an O vacancy with added H near the interface of amorphous HfO2 on amorphous SiO2, 5.5 Å into the amorphous HfO2 from interface 1
functional: HSE06
remark: one site in one model; shallow levels aren't counted; the passivant doesn't stay bonded at the defect
equilibrium trap charge state with E_F at E_v of a-HfO2: 3 e
charge state of lowest formation energy at the conduction band minimum of amorphous HfO2: 1 e